Calculated properties

ScZr₂Rh₄Zn (R-3m), Hg_Zn center, 1 of 4 replaced by N12 (remark: doubtful: it includes the strain energy of another functional's geometry) => substitution energy 0.67 eV
Zr₄C₃O (Cmmm), F_O center, 1 of 4 replaced by DFT (PBEsol) => substitution energy 1.35 eV